Computed values

crystal  functional  remark  segregation energy referenced to the solute's lowest-energy site in bulk Rh (negative values favor segregation) [eV]
Sb diffusion along the Σ11 (113)[1-10] symmetric tilt grain boundary in fcc Rh  r2SCAN  this method missed its lab check  -0.31